Computed values

1. near-interface V_O–H defect in the o-Hf0.5Zr0.5O2(100)/a-SiO2 stack, in orthorhombic Hf0.5Zr0.5O2, 1.8 Å from interface 1: HSE06 (remark: one site in one model; the defect moves or rebonds away from this site; the passivant doesn't stay bonded at the defect; a nearby site is lower; a lower state of another sort isn't counted; includes a wider rearrangement of the stack; its depth differs with its charge; not checked against measurements) binding energy (positive if bound) relative to interstitial H 6.2 Å into the orthorhombic Hf0.5Zr0.5O2 (Fermi level at the VBM of orthorhombic Hf0.5Zr0.5O2) -0.38 eV, binding energy (positive if bound) relative to interstitial H 6.2 Å into the orthorhombic Hf0.5Zr0.5O2 (Fermi level at mid-gap of orthorhombic Hf0.5Zr0.5O2) -0.38 eV